DFT results

Calculations on 1T-tin(IV) sulfide (-3% biaxial strain in the (0001) plane) with PBE+D3(BJ) yield a bulk modulus B_0 of 42 GPa. In the lab, unstrained SnS2 (P-3m1) shows a bulk modulus of 27.9 GPa.
With PBEsol, we obtain for Cu2InScO4 in R-3m a bulk modulus B_0 of 141 GPa.
With PBEsol, we obtain for cubic boron monoarsenide in F-43m (at 4 GPa) a bulk modulus B_0 of 155 GPa. Experimentally, BAs (cubic, F-43m) at ambient pressure has a bulk modulus of 148 GPa.
Calculations on CuWAl6 in P4/mmm with r2SCAN yield a bulk modulus B_0 of 124 GPa.